First-principles data

When neutral interstitial H in BeZnSe2 (space group R3m) (28-atom cell) is calculated with PBEsol, the net spin magnetic moment per cell is 1 Bohr magnetons and the maximum site-projected spin moment is 0.217 Bohr magnetons. When P incorporated on the Se sublattice in Janus SnSSe (under +0.75% of biaxial strain in the (0001) plane, 1 in 9) is calculated with HSE03 (remark: doubtful), the net spin magnetic moment per cell is 1 Bohr magnetons. When I incorporated on the Se sublattice (site 6 of 6) in WMoSe3Te (space group P3m1) (16.7% I) is calculated with HSE06 (remark: doubtful), the net spin magnetic moment per cell is 0.038 Bohr magnetons and the maximum site-projected spin moment is 0.029 Bohr magnetons. When O incorporated on the F sublattice in fluorite calcium difluoride (1 in 32) is calculated with PBE+D3, the net spin magnetic moment per cell is 1 Bohr magnetons and the maximum site-projected spin moment is 0.799 Bohr magnetons. When Mn incorporated on the Cu sublattice in stannite CZGeSe (space group I-42m) (1 in 8) is calculated with PBEsol (remark: doubtful: the moment doesn't fit the electron count, so bands are partly filled on this k-mesh), the net spin magnetic moment per cell is 4.432 Bohr magnetons and the maximum site-projected spin moment is 3.962 Bohr magnetons. We ran PBE+D3(BJ) on a neutral S vacancy in WMoS2Te2 (space group P-6m2) (24-atom cell) (remark: doubtful) and found that its net spin magnetic moment per cell is 0.274 Bohr magnetons and its maximum site-projected spin moment is 0.057 Bohr magnetons. We ran LDA on Bi incorporated on the Sn sublattice (site 1 of 3) in SnSiC2 (space group P3m1) (1 in 9) (remark: doubtful) and found that its net spin magnetic moment per cell is 0.007 Bohr magnetons and its maximum site-projected spin moment is 0.001 Bohr magnetons. When a neutral O vacancy in Fe2O3 (diiron trioxide) (space group R-3c) (40-atom cell) is calculated with HSEsol, the net spin magnetic moment per cell is 18 Bohr magnetons and the maximum site-projected spin moment is 2.030 Bohr magnetons. We ran HSEsol on O incorporated on the N sublattice in BaCa2NSb (space group P4/mmm) (25% O) (remark: doubtful) and found that its net spin magnetic moment per cell is 0.266 Bohr magnetons and its maximum site-projected spin moment is 0.018 Bohr magnetons. We ran LDA on neutral Al on the As site (site 5 of 6) in Ga5AlAs6 (space group P3m1) (36-atom cell) (remark: doubtful: the moment doesn't fit the electron count, so bands are partly filled on this k-mesh) and found that its net spin magnetic moment per cell is 0.875 Bohr magnetons and its maximum site-projected spin moment is 0.213 Bohr magnetons. When In incorporated on the Pt sublattice in a sheet of PtSe2 (platinum(IV) selenide) (14.3% In) is calculated with PBEsol, the net spin magnetic moment per cell is 1 Bohr magnetons and the maximum site-projected spin moment is 0.066 Bohr magnetons. When Al incorporated on the Ge sublattice (site 2 of 2) in Zr3Ge3N8 (space group C2) (1 in 6) is calculated with TPSS, the net spin magnetic moment per cell is 1 Bohr magnetons and the maximum site-projected spin moment is 0.118 Bohr magnetons. When As incorporated on the S sublattice (site 1 of 2) in Mg2SSe (space group P3m1) (1 in 8) is calculated with TPSS, the net spin magnetic moment per cell is 1 Bohr magnetons and the maximum site-projected spin moment is 0.311 Bohr magnetons. When neutral Cu on the In site in CuInSe2 (copper indium selenide) (space group P3m1) (36-atom cell) is calculated with PBE (remark: doubtful), the net spin magnetic moment per cell is 0.379 Bohr magnetons and the maximum site-projected spin moment is 0.030 Bohr magnetons. When a neutral Se vacancy in a sheet of GeSSe (under -1% of biaxial strain in its plane, 36-atom cell) is calculated with r²SCAN (remark: doubtful), the net spin magnetic moment per cell is 0.438 Bohr magnetons and the maximum site-projected spin moment is 0.015 Bohr magnetons. When a neutral Mn interstitial in ilmenite-type manganese metastannate (40-atom cell) is calculated with r²SCAN, the net spin magnetic moment per cell is 4.926 Bohr magnetons and the maximum site-projected spin moment is 4.505 Bohr magnetons.